Calculated properties

Formula, Space group, Method, Result
Cs₃PO₃S, P2₁/m, r2SCAN+SOC, valence spin splitting 0.00 meV; valence spin splitting coefficient α 0.00 eV Å; conduction spin splitting 0.00 meV; conduction spin splitting coefficient α 0.00 eV Å
C₃₀H₂₄N₄, P-1, r2SCAN+rVV10, distance to the next valence band 0.76 eV
ScHf₅Ir₆, Immm, DFT (r2SCAN), reflectance (450 nm) 45 %; reflectance (550 nm) 51 %; reflectance (633 nm) 55 %; reflectance (650 nm) 55 %
Sr₂Y₄Sb₃N₂, I4/mmm, r2SCAN+rVV10, nearest neighbours (Y–N) 2.38 Å; nearest neighbours (Sr–N) 2.61 Å; nearest neighbours (Y–Sb) 3.16 Å
RbCa(CO₃)F, P-62m, DFT (r2SCAN), quadrupole coupling size (Ca) 1.84 MHz; highest NQR line (Ca) 0.388 MHz; field gradient Vzz (F) 0.70 ×10²¹ V/m²; field gradient's asymmetry (F) 0.77
MnFeCoSi, F-43m, DFT (r2SCAN), interband ε2 (3 eV) 13; interband ε2 (5 eV) 7.1
WO₃, P2₁/c, DFT (r2SCAN), mean Bader basin volume (W) 8.9 Å³; mean Bader basin volume (O) 14.8 Å³
Ca₂Ir₄Ga₃Sn, P-4m2, DFT (r2SCAN), absorption of a small sphere in water (400 to 700 nm) 18 μm²/μm³; absorption of a small sphere in water (700 to 1350 nm) 5.3 μm²/μm³
Cs₂VI₂Cl₄, Immm, r2SCAN+U+rVV10, volume 33 Å³/atom
Na₄Co₃PaO₈, C2/m, r2SCAN+U, energy above hull 54 meV/atom; density 5.60 g/cm³; formation energy with spin-orbit coupling -2.048 eV/atom
CuScF5, C2/c, DFT (r2SCAN), hole mass (along b) 2.5 m_e
CaMg9Rh2, I41/amd, DFT (r2SCAN), states at the Fermi level 0.42 per eV per atom
Zr2Mn3Ge, C2/m, DFT (r2SCAN), mean Bader charge (Zr) 1.18 e; mean Bader charge (Mn) -0.39 e; mean Bader charge (Ge) -1.19 e
Ca₃Co₄O₉, P1, r2SCAN+U, energy above hull 117 meV/atom; density 3.94 g/cm³
Ba8P3N, C222, r2SCAN+rVV10, density 3.85 g/cm³
Sr2Au4GaGe3, P-4m2, DFT (r2SCAN), states at Fermi level with spin-orbit coupling 0.38 per eV per atom